a scheelite-type zirconium orthosilicate(001) slab (top layer 2 O, then ZrSi) was studied in DFT-r2SCAN, where its shift of the outer O atoms toward the vacuum, relative to the slab midplane equals 0.02 Å.
The (110) surface of Pb2MgTeO6 (Fm-3m) (ending in 2 O over Pb2MgTeO2) was studied in DFT-r2SCAN, where its shift of the outer O atoms toward the vacuum, relative to the slab midplane equals -0.07 Å.
Within r2SCAN+U, a V2LuO6(100) slab (P-1) (top layer O, then O and V) is found to have a shift of the outer O atoms toward the vacuum, relative to the slab midplane of -1.12 Å.
a CsCl-type RhHf(110) slab (top layer RhHf, then RhHf) was studied in DFT-r2SCAN, where its shift of the outer Hf atoms toward the vacuum, relative to the slab midplane equals 0.03 Å and its shift of the outer Rh atoms toward the vacuum, relative to the slab midplane equals -0.23 Å.
Within DFT-r2SCAN, a CsNaMoO4·2H2O(010) slab (P2_12_12_1) (top layer a half-occupied layer of O, then H, a half-occupied layer of O and MoOH) is found to have a shift of the outer O atoms toward the vacuum, relative to the slab midplane of -0.16 Å.
Within DFT-r2SCAN, the (10-10) surface of YSc2Mg6 (P6/mmm) (ending in ScMg2 over YMg2) is found to have a shift of the outer Sc atoms toward the vacuum, relative to the slab midplane of -0.17 Å and a shift of the outer Mg atoms toward the vacuum, relative to the slab midplane of 0.07 Å.
The (100) surface of NaDyNiWO6 (P21) (ending in O over O, O and Dy) was studied in r2SCAN+U, where its shift of the outer O atoms toward the vacuum, relative to the slab midplane equals -0.13 Å.
The (31-1) surface of Sr2Cu2ZrSe5 (C2/m) (ending in Cu over SrSe) was studied in DFT-r2SCAN, where its shift of the outer Cu atoms toward the vacuum, relative to the slab midplane equals -0.67 Å.
a ZrBa2F8(001) slab (Pnma) (top layer 2 F, then F) was studied in DFT-r2SCAN, where its shift of the outer F atoms toward the vacuum, relative to the slab midplane equals -0.10 Å.
The (110) surface of Sb2Se3 (Fdd2) (ending in SbSe over Se) was studied in r2SCAN+rVV10, where its shift of the outer Sb atoms toward the vacuum, relative to the slab midplane equals -0.01 Å and its shift of the outer Se atoms toward the vacuum, relative to the slab midplane equals 0.03 Å.
The (100) surface of Sr2ZnBiN (P21/m) (ending in N over 2 Sr) was studied in r2SCAN+rVV10, where its shift of the outer N atoms toward the vacuum, relative to the slab midplane equals -0.11 Å.
Within r2SCAN+rVV10, a copper(I) azide(110) slab (I4_1/amd) (top layer N, then CuN) is found to have a shift of the outer N atoms toward the vacuum, relative to the slab midplane of -0.04 Å.
a Ca8SrBa4(11-20) slab (R-3m) (top layer Ca8SrBa4, then Ca8SrBa4) was studied in DFT-r2SCAN, where its shift of the outer Sr atoms toward the vacuum, relative to the slab midplane equals 0.12 Å and its shift of the outer Ba atoms toward the vacuum, relative to the slab midplane equals 0.18 Å.
a double perovskite ReCaSr2O6(10-1) slab (top layer O, then O) was studied in DFT-r2SCAN, where its shift of the outer O atoms toward the vacuum, relative to the slab midplane equals -0.15 Å.
a monoclinic MoMnSr2O6(10-1) slab (top layer O, then O and O) was studied in r2SCAN+U, where its shift of the outer O atoms toward the vacuum, relative to the slab midplane equals -0.33 Å.
Within r2SCAN+U, a Cr3Sr2O8(001) slab (P-1) (top layer Sr, then 4 O) is found to have a shift of the outer Sr atoms toward the vacuum, relative to the slab midplane of -0.35 Å.
a C8H14N2O9Sr(100) slab (C2/c) (top layer a half-occupied layer of SrO, then H) was studied in r2SCAN+rVV10, where its shift of the outer Sr atoms toward the vacuum, relative to the slab midplane equals -0.47 Å and its shift of the outer O atoms toward the vacuum, relative to the slab midplane equals 0.39 Å.
Within DFT-r2SCAN, an In2PdEu(021) slab (Cmcm) (top layer Eu, then In) is found to have a shift of the outer Eu atoms toward the vacuum, relative to the slab midplane of -0.12 Å.
Within r2SCAN+rVV10, a LaBa3Te4(201) slab (Cmmm) (top layer Te, then Ba3LaTe2) is found to have a shift of the outer Te atoms toward the vacuum, relative to the slab midplane of -0.03 Å.
Within DFT-r2SCAN, a Zn2Ba(001) slab (C2/c) (top layer Zn, then Ba) is found to have a shift of the outer Zn atoms toward the vacuum, relative to the slab midplane of -0.38 Å.
an Al3Ru4B2(100) slab (P4/mmm) (top layer a half-occupied layer of Ru2Al, then Al) was studied in DFT-r2SCAN, where its shift of the outer Ru atoms toward the vacuum, relative to the slab midplane equals -0.19 Å and its shift of the outer Al atoms toward the vacuum, relative to the slab midplane equals 0.05 Å.
a Cu2AgPS4(120) slab (Pmn2_1) (top layer CuS, then Ag, S and 2 S) was studied in DFT-r2SCAN, where its shift of the outer Cu atoms toward the vacuum, relative to the slab midplane equals -0.60 Å and its shift of the outer S atoms toward the vacuum, relative to the slab midplane equals 0.06 Å.
Within r2SCAN+rVV10, a chalcopyrite AGSe(110) slab (I-42d) (top layer Se, then AgGa) is found to have a shift of the outer Se atoms toward the vacuum, relative to the slab midplane of 0.44 Å.
Within r2SCAN+U, an iron(II) sulfate(110) slab (Pnma) (top layer O, then O) is found to have a shift of the outer O atoms toward the vacuum, relative to the slab midplane of 0.05 Å.
Within DFT-r2SCAN, a Co6Ge2B(011) slab (Amm2) (top layer Co, then Ge) is found to have a shift of the outer Co atoms toward the vacuum, relative to the slab midplane of -0.18 Å.
The (10-10) surface of Ba3ZnRu2O9 (P63/mmc) (ending in half a plane of Ba2Zn2 over O) was studied in DFT-r2SCAN, where its shift of the outer Ba atoms toward the vacuum, relative to the slab midplane equals -0.15 Å and its shift of the outer Zn atoms toward the vacuum, relative to the slab midplane equals -0.62 Å.
Within r2SCAN+rVV10, a CuYBaSe3(010) slab (Cmcm) (top layer Ba, then 2 Se) is found to have a shift of the outer Ba atoms toward the vacuum, relative to the slab midplane of -0.56 Å.
The (001) surface of C10H8N14Zn (P-1) (ending in H over N) was studied in r2SCAN+rVV10, where its shift of the outer H atoms toward the vacuum, relative to the slab midplane equals 0.00 Å.
Within DFT-r2SCAN, the (131) surface of Mg3Hf2ZrN6 (C2/m) (ending in Mg3Hf2ZrN6 over Mg3Hf2ZrN6) is found to have a shift of the outer N atoms toward the vacuum, relative to the slab midplane of -0.02 Å, a shift of the outer Mg atoms toward the vacuum, relative to the slab midplane of -0.05 Å, a shift of the outer Hf atoms toward the vacuum, relative to the slab midplane of -0.08 Å and a shift of the outer Zr atoms toward the vacuum, relative to the slab midplane of -0.04 Å.
Within DFT-r2SCAN, the (10-10) surface of Cr2P (P-62m) (ending in Cr over P) is found to have a shift of the outer Cr atoms toward the vacuum, relative to the slab midplane of -0.18 Å.
a RhSr2O3(101) slab (Immm) (top layer Sr, then O) was studied in DFT-r2SCAN, where its shift of the outer Sr atoms toward the vacuum, relative to the slab midplane equals -0.24 Å.
a Zn2CuCa2P3(11-20) slab (P6_3/mmc) (top layer Zn2CuCa2P3, then Zn2CuCa2P3) was studied in DFT-r2SCAN, where its shift of the outer Ca atoms toward the vacuum, relative to the slab midplane equals -0.07 Å, its shift of the outer Cu atoms toward the vacuum, relative to the slab midplane equals -0.23 Å, its shift of the outer Zn atoms toward the vacuum, relative to the slab midplane equals -0.30 Å and its shift of the outer P atoms toward the vacuum, relative to the slab midplane equals 0.06 Å.